Calculated properties

1. Au3 Sb2 (No. 14), neutral antimony vacancy (V<sub>Sb</sub>), 30-atom cell, Sb-rich: WC (remark: doubtful: it includes the strain energy of another functional's geometry) formation energy E<sub>f</sub> 0.19 eV
2. Al1 Ga1 Se3 (No. 9): DFT-PBEsol atomic volume 24.4 Å³ per atom
3. Ge2 Hf1 Ta2 (No. 127): DFT-PBEsol atomic volume 16.8 Å³ per atom
4. rhombohedral BaTiO<sub>3</sub>, substitutional magnesium impurity at the titanium site (Mg<sub>Ti</sub>), 1 in 7: DFT-HSE06 calculated largest E<sub>g</sub> near the Fermi energy 3.427 eV, calculated ε(lowest unoccupied) − ε(highest occupied) 0.000 eV, net magnetic moment of the simulation cell (spin only) 2 μ_B, maximum spin magnetic moment on a single atom 0.142 μ_B [observed: BaTiO3 (perovskite): band gap 3.2 eV (approximate, undoped)]
5. L12 MnNi<sub>3</sub> (No. 221), substitutional scandium impurity at the nickel site (Sc<sub>Ni</sub>), 1 in 24: PET-OMat-S (machine-learned potential) substitution energy E<sub>sub</sub> -0.10 eV
6. monoclinic Gd2O3 (C2/m), Lu substituting for Gd (site 1 of 3), 1 in 12: N12 net magnetic moment of the simulation cell (spin only) 77 μ_B, maximum spin magnetic moment on a single atom 6.741 μ_B
7. Au1 Cu1 Pd2 Sn4, slab cut parallel to the (10-10) plane, about 11 Å thick, with Pb for the outermost Sn: DFT-r2SCAN DOS within ~0.2 eV of E<sub>F</sub> 0.461 states/eV per atom
8. RuIr3Co2 (P-1): DFT-PBEsol (remark: not the ground state) magnetization M 0.37 μB per atom
9. Ga2BiSbO8 (Cmmm), neutral Bi vacancy, 48-atom cell, from the pure elements: DFT-PBEsol formation energy E<sub>f</sub> 10.77 eV
10. 1T-ZrTe2 (P-3m1), K substituting for Zr, 1 in 9: r2SCAN+rVV10 length of lattice vector a 4.057 angstrom, lattice parameter c 6.656 angstrom, mean dopant-site bond length (CN = 6) 3.202 angstrom, volume change per atom 2.394 %
11. Ag5 Sn1 (No. 12): r2SCAN+SOC (remark: doubtful: it includes the strain energy of another functional's geometry) formation energy per atom 0.02 eV/atom
12. HgZn3S4 (P3m1), (11-20) surface, 9.6 Å film: HISS calculated energy gap 3.08 eV
13. Al2 O6 Sr3 (No. 139), (101) surface plane, 11.0 Å film: sX-LDA calculated lowest direct band-gap energy E<sub>dir</sub> 4.224 eV [observed: bulk Al2 O6 Sr3 (Pa-3): band gap 6.3 eV]
14. Ba2 Bi2 In2 P1 (No. 12), (010) surface plane, 6.5 Å film: DFT-r2SCAN mean NN distance 2.845 angstrom, height difference between the highest and lowest nuclei in the film 4.386 angstrom, minimum distance between any two atoms 2.469 angstrom
15. CuTa2O6 (Imm2), (100) surface, 8.5 Å film: DFT-PBEsol CBM depth below vacuum 6.50 eV
16. P2 Sr3 (No. 164): DFT-r2SCAN CBM effective mass 0.44 m_e
17. Co1 Cu2 Zr1 (No. 69): PBEsol+DMFT long-time d-shell moment in the paramagnet (maximum over sites) 0.057 μ_B, maximum instantaneous local moment of a d shell 1.380 μ_B, effective mass enhancement 1.099
18. Cu3 Ga4 In1 O8 (No. 25), substitutional zinc impurity at the gallium site (Zn<sub>Ga</sub>) (site 1 of 2), 1 in 8: DFT-HSE06 calculated largest E<sub>g</sub> near the Fermi energy 0.226 eV, calculated ε(lowest unoccupied) − ε(highest occupied) 0.000 eV
19. Au1 Bi6 Pd1 (No. 148), neutral bismuth-on-gold antisite defect (Bi<sub>Au</sub>), 32-atom cell: WC DOS within ~0.4 eV of E<sub>F</sub> 0.524 states/eV per atom
20. Ga3Al5PAs7 (Pm), neutral Al vacancy (site 3 of 5), 32-atom cell: DFT-PBEsol average outward movement of the atoms coordinating the defect site -0.203 angstrom, largest displacement of a host atom 0.317 angstrom
21. Hf1 Se5 (No. 63), 2D form, 1 layer: r2SCAN+D3(BJ) cleaving energy 0.29 J m-2
22. Sr2ZnHg2Al (P-6m2): DFT-HSE06 (remark: doubtful: it includes the strain energy of another functional's geometry) energy of mixing ΔE<sub>mix</sub> (reference states: Sr<sub>2</sub>Zn<sub>3</sub>Al and Sr<sub>2</sub>Hg<sub>3</sub>Al, both in space group P-6m2) -24.37 meV atom⁻¹
23. Sc4RhPd3 (P4/mmm), (110) surface, 9.1 Å film: DFT-r2SCAN workfunction 3.70 eV
24. K1 Na1 O2 Tl2 (No. 8), (010) surface plane, 7.1 Å film: DFT-r2SCAN CBM depth below vacuum 2.12 eV
25. SrAgSi (I-4m2), Pd substituting for Ag, 1 in 10: DFT-HSE06 substitution energy E<sub>sub</sub> -1.21 eV
26. YSc4Pd5 (P4/mmm), Au substituting for Pd (site 2 of 3), 1 in 20: DFT-PBEsol DOS within ~0.4 eV of E<sub>F</sub> 0.689 states/eV per atom
27. Al2 Cu1 Ir1 (No. 67), neutral aluminum-on-iridium antisite defect (Al<sub>Ir</sub>), 32-atom cell: MS-B86bl DOS within ~0.4 eV of E<sub>F</sub> 0.237 states/eV per atom
28. Pb6Se5Te (P-3m1), (10-10) surface, 11.3 Å film: HSEsol CBM depth below vacuum 4.05 eV
29. ordered Cd<sub>0.5</sub>Zn<sub>0.5</sub>Se (No. 31), (100) surface plane, 4.1 Å film: rev-vdW-DF2 (remark: doubtful: it includes the strain energy of another functional's geometry) surface formation energy 0.34 J m-2
30. O7 P2 Pd2 (No. 15), substitutional copper impurity at the palladium site (Cu<sub>Pd</sub>) (site 2 of 2), 1 in 8: DFT-HSE06 length of lattice vector a 13.09 angstrom, unit-cell edge length b 5.422 angstrom, lattice parameter c 8.055 angstrom, mean dopant-site bond length (CN = 4) 1.972 angstrom, volume change per atom -0.858 %
31. L12 FePd<sub>3</sub>: HSE03 DOS within ~0.2 eV of E<sub>F</sub> 0.368 states/eV per atom, electron spin polarization in an energy window around E<sub>F</sub> -44.74 %, maximum spin magnetic moment on a single atom 3.828 μ_B [observed: ordered moment 3 μB (for Fe, atomically ordered, neutron diffraction)]
32. Ca2 Nb3 Ru6 Ta1 (No. 107): SevenNet-l3i5 (machine-learned potential) isotropic shear modulus μ (Hill approximation) 42.38 GPa, VRH Young's modulus 114.4 GPa, ω<sub>max</sub>(Γ) of the simulation cell 230.2 cm⁻¹, energy of mixing ΔE<sub>mix</sub> (reference states: CaNb<sub>2</sub>Ru<sub>3</sub> and CaTa<sub>2</sub>Ru<sub>3</sub>, both in space group P4/mmm) -3.372 meV atom⁻¹, polycrystalline Poisson's ratio ν (Hill average) 0.350, longitudinal wave velocity of the polycrystalline aggregate 4.476 km s⁻¹